DFT results

BeAg2TiSe4 (I-4), pressure: 3 GPa / HSE06 / calculated band gap: 1.99 eV
SnSiS4 (I-4) / PBEsol / calculated band gap: 2.10 eV
AlIn3P3Sb (Pm), +2.4% strain applied along the [100] axis / HSE06 / calculated band gap: 0.73 eV
AuAl4Si (P4/mmm) / HSE06 / calculated band gap: 0.00 eV
Mg2SiO4 (P-3m1), +0.5% equibiaxial strain in (0001) / GW (G0W0 from r²SCAN) / calculated band gap: 7.80 eV [measured: unstrained Mg2SiO4 (forsterite, Pnma): optical gap 7.5 eV (single crystal, onset of absorption, possibly excitonic, band gap may be higher, optical transmission)]
CdAlSbSe (R3m), under biaxial strain of -3% in the (0001) plane, other dimensions fixed / CAM-B3LYP / calculated band gap: 3.77 eV
LaCu2HgSi (I4mm) / HISS / calculated band gap: 0.00 eV
NbRhSn half-Heusler, +1.5% uniaxial deformation along [111], cell otherwise fixed / r²SCANh / calculated band gap: 1.35 eV
MgCu2GeTe4 (I-42m), +4.5% biaxial strain in the (001) plane, other dimensions held / HSE06 / calculated band gap: 0.74 eV
ZnCdAl2Br8 (P1), on the lattice of ZnCdAl2Cl8 / HSE06+D3(BJ) / calculated band gap: 3.81 eV
YTl2BiSe2S2 (P2/m) / HSE06 / calculated band gap: 1.19 eV
MgZnO2 (P-4m2), +2% uniaxial deformation along [001], cell otherwise fixed / B3LYP / calculated band gap: 4.01 eV [measured: Mg0.5Zn0.5O (alloy): band gap 4.5 eV (film)]
GaBAs2 (R3m) / HSE06 / calculated band gap: 1.07 eV
Ca3Se2Te (P-3m1), pressure: 3 GPa / LDA / calculated band gap: 1.04 eV
Sc4N2O3 (C2/m) / HLE17 / calculated band gap: 2.25 eV
PbHg2ZnS4 (R3m) / r2SCAN / calculated band gap: 0.77 eV
AlInGa4P4Sb2 (P1) / PBEsol (remark: doubtful: it relaxed to a cell whose proportions differ from the given one's by over 8%) / calculated band gap: 0.69 eV
LuScSe2BrCl (Pmm2), on the lattice of LuScS2BrCl / DD-RSH-CAM / calculated band gap: 3.01 eV
NaNdSe2 (R-3m) / HSE06 / calculated band gap: 2.49 eV
HfSi3C4 (R3m) / HSE06 / calculated band gap: 1.95 eV
Ba4H4IBr3 (I4mm) / PBEsol / calculated band gap: 2.71 eV
Rb2Li2TeSe (Imma) / PBEsol+D3(BJ) / calculated band gap: 2.52 eV
c-BN, +2.4% uniaxial deformation along [001], cell otherwise fixed / LDA / calculated band gap: 4.19 eV [measured: unstrained BN (cubic, F-43m): band gap 6.4 eV]
AlAs (P4_2/mnm) / GW (G0W0 from LDA) / calculated band gap: 1.80 eV [measured: AlAs (F-43m): band gap 2.16 eV (298 K)]